ordered Sr0.5Ca0.5O (space group P4/mmm) | PBE (remark: doubtful: it includes the strain energy of another functional's geometry) | energy relative to the P-6m2 structure: -87.71 meV/atom
Hf2TiSiO8 (space group I-4m2), -1.2% uniaxial strain along [110] | optB88-vdW | energy relative to the unstrained cell: 0.750 meV/atom | uniaxial stress, positive in tension: -1.737 GPa
AlBN2 (space group P3m1), -3.6% biaxial strain in the (0001) plane | HSE06 | calculated smallest direct gap: 6.411 eV
HfNiGe2 (space group Pmn21), -1.2% axial strain in the [001] direction | PBEsol | volume: 15.5 Å³ per atom